Calculated properties

| compound | symmetry | theory | partial DOS of Ca 3d states at EF per eV and Ca atom | partial DOS of Ac 6d states at EF per eV and Ac atom | partial DOS of Ac 5f states at EF per eV and Ac atom | partial DOS of Tl 6s states at EF per eV and Tl atom | partial DOS of Tl 6p states at EF per eV and Tl atom | partial DOS of N 2p states at EF per eV and N atom |
|---|---|---|---|---|---|---|---|---|
| CaAc2TlN (calcium actinium thallium nitride) | No. 123 | r²SCAN+rVV10 | 0.066 | 0.25 | 0.026 | 0.005 | 0.26 | 0.007 |